Within HSE06, the (11-20) surface plane of FrCrSe2 (francium chromium selenide) (#166) (film 5.8 angstroms in thickness) is found to have a largest spin moment on one atom of 3.453 μB.
The (11-20) surface plane of KAsSeO6 (#149) (film 9.7 angstroms in thickness) was studied in r2SCAN, where its ionization energy equals 7.63 eV.
Ta5MoSi8 (tantalum molybdenum silicide) (#38) was studied in r2SCAN, where its density of states within about 0.4 eV of the Fermi level equals 0.403 states/eV per atom and its energy of mixing from Mo3Si4 and Ta3Si4 in the I4/mmm structure equals 3.079 meV/atom.
Within r2SCAN, a neutral antimony vacancy defect (site 3 of 8) in In3GaAl4Sb8 (indium gallium aluminum antimonide) (#6) (pure-element reservoirs, 32-atom supercell) is found to have a formation energy of 2.39 eV.
A sheet of V2CdBr6 (C2/m) (2 layers) was studied in HSE06+D3 (remark: not the ground state), where its ionization energy equals 6.48 eV.
Within HSE06, Mg3Y3Pt2Al (P-62m) is found to have a computed band gap of 0.00 eV.
The (100) surface plane of Mg6AuZn intermetallic (#139) (film 11.4 angstroms in thickness) was studied in PBEsol (remark: doubtful), where its work function equals 3.91 eV.
Na2MnSnSe4 (sodium manganese tin selenide) (#82) was studied in SCAN+rVV10, where its largest spin moment on one atom equals 4.362 μB.
Within PBEsol, MgAs2O6 (P-31m) is found to have an elastic Debye temperature of 625.2 K.
Within r2SCAN, the (110) surface plane of Mg2Sc3Ni2 intermetallic (#65) (film 3.6 angstroms in thickness) is found to have a density of states within about 0.2 eV of the Fermi level of 0.965 states/eV per atom, a spin polarisation near the Fermi level of 26.12 % and a largest spin moment on one atom of 0.940 μB.
Se substituting for Te (next to 4 Cd) in BeCd4Te5 (I-4) (1 in 20) was studied in PBEsol, where its substitution energy equals -0.38 eV.
Within LDA, iron on the platinum site (site 3 of 3) in NbV4Pt5 intermetallic (#123) (dopant: Fe, 20%) is found to have a density of states within about 0.4 eV of the Fermi level of 0.953 states/eV per atom.